## FeNi4 [Immm]
r2SCAN + spin-orbit coupling results
MAE per unit volume: 0.085 MJ/m³
magnetocrystalline anisotropy energy: 0.0057 meV per magnetic atom
measured: FeNi4 (Fm-3m): magnetic anisotropy constant 0.00015 MJ/m³

## Pb2Ti3O8 [C2/m], Cr on Ti's site, site 4h at 0 0.26 0.5, in the growth that favours it most
r2SCAN+rVV10 with HSE06 band edges results
E_f(q = +2, EF = E_VBM): -0.15 eV
E_f(q = +1, EF = E_VBM): -0.03 eV
E_f(q = 0, EF = E_VBM): 0.42 eV

## V2RhPt [P4/mmm]
r2SCAN meta-GGA results
electric field gradient Vzz at Pt: 4.31 ×10²¹ V/m²
(Vxx − Vyy)/Vzz at the Pt site: 0.00

## SrY3 [P-6m2]
r2SCAN meta-GGA results
(Vxx − Vyy)/Vzz at the Sr site: 0.00

## Ba2Pt2Ge [C2/c]
r2SCAN meta-GGA results
(Vxx − Vyy)/Vzz at the Ge site: 0.01

## BaZrO3 [I4/mcm], interstitial H, in the growth that favours it most
r2SCAN with HSE06 band edges results
defect formation energy with EF halfway between the VBM and CBM: 0.81 eV

## K3WO(SH)S3 [Pmn21]
r2SCAN+rVV10 and r2SCAN results
polaron effective mass m*p (electron): 9.9 m0

## FeSbO2F2 [C2/c]
r2SCAN + spin-orbit coupling results
MAE per unit volume: 0.12 MJ/m³
magnetocrystalline anisotropy energy: 0.059 meV per magnetic atom